- F-43m cadmium sulfide (100)/F-43m indium arsenide (100) heterojunction, coincidence cell 4: r2SCAN+rVV10 with dielectric-dependent hybrid r2SCAN band edges valence offset (film less substrate) -1.27 eV
- Pm-3m cesium lead fluoride (100)/P-3m1 lanthanum oxysulfide (0001) heterojunction: r2SCAN+rVV10 with HSE06 band edges valence offset (film less substrate) 0.65 eV
- R-3m strontium orthovanadate (0001)/P63/mmc tungsten diselenide (0001) heterojunction: r2SCAN+rVV10 with HSE06 band edges valence offset (film less substrate) -0.78 eV, conduction offset (film less substrate) 3.03 eV
- Fm-3m lanthanum nitride (100)/P-62m calcium monophosphide (10-10) heterojunction: r2SCAN+rVV10 with HSE06 band edges valence offset (film less substrate) -0.80 eV, conduction offset (film less substrate) -1.18 eV